α-cristobalite SiO2(101) slab bearing 4.9 single silanols (≡Si-OH) per square nanometer of surface, band of the Si-O stretch of OH bonded to Si and Ta (mixed with the Si-O stretch of OH bonded to Si; one mode per cell) at the reacting site before the step Ta-O-H* + HfCl4 → Ta-O-HfCl3* + HCl (earlier: TaCl5 binds at O-H and loses Cl as HCl, then H2O replaces the grafted group's Cl with OH, releasing HCl (four times)), 1.6 nm² cell by rev-vdW-DF2 (remark: not checked against measurements) → surface-normal component of the infrared intensity per cell 42 km/mol